We ran r²SCAN on RhAl3 in P63/mmc and found that its net moment is 0.00 μB/atom. When orthorhombic Lu₄HfO₈ in Cmcm is calculated with r²SCAN, the energy of formation is -3.78 eV/atom. When orthorhombic Sc₂NbC₃ in Immm is calculated with r²SCAN, the net moment is 0.00 μB/atom. We ran r²SCAN on Tb5O4F7 in Aem2 and found that its density is 7.79 g/cm³ and its energy above competing phases is 25 meV/atom. We ran r²SCAN on cubic CaCu₆O₈ in Fm3̄m and found that its volume is 12.8 Å³/atom. We ran r²SCAN on the (213̄0) surface of hexagonal ZrNb₃O₆ in P6₃22 and found that its work function is 3.48 eV. We ran r²SCAN on monoclinic Cs₃Ag₂ in C2/m (spin-orbit: if heavy) and found that its logarithmic mean energy of the phonons that couple in r2SCAN, with any correction for spin-orbit coupling is 2.9 meV and its product of λ and the phonons' mean square energy in r2SCAN, with any correction for spin-orbit coupling is 4 meV². When tetragonal SiB₄O₈ in I4̄2m is calculated with HSE06, the calculated least direct gap is 7.35 eV. When MnPd5 in Cmmm is calculated with phonons alone in PBEsol, with the spins held in order, at 300 K, the phonon-limited resistivity at 300 K is 9.33 μΩ cm and the phonon-limited mean free path of electrons at 300 K is 15.3 nm. We ran r2SCAN+rVV10 on the (112̄8) surface of hexagonal WSe₂ (tungsten(IV) selenide) in P6̄m2 and found that its surface energy is 1.08 J/m2. When tetragonal InGaAl₂Sb₄ in I4̄ (temperature: 300) is calculated with Boltzmann equation in r2SCAN+rVV10, the mean lattice thermal conductivity at 300 K by the Boltzmann equation in r2SCAN is 18.83 W/(m K), the lattice thermal conductivity in its worst direction at 300 K by the Boltzmann equation in r2SCAN is 17.21 W/(m K), the ratio of the best direction's lattice thermal conductivity to the worst's at 300 K by the Boltzmann equation in r2SCAN is 1.14, the mean width of the phonons, as a share of their frequency, at 300 K by the Boltzmann equation in r2SCAN is 0.50 % and the share of the lattice thermal conductivity that is tunnelling between modes at 300 K by the Boltzmann equation in r2SCAN is 0.30 %. We ran phonons at Γ and the response to a field (r2SCAN+rVV10) on trigonal K₂SnSbCl in P3m1 (temperature: 300, bands: hse06, carriers: electrons, doping: 19) and found that its static permittivity, as AMSET was given it is 8.7 and its polar phonon's effective energy is 22 meV.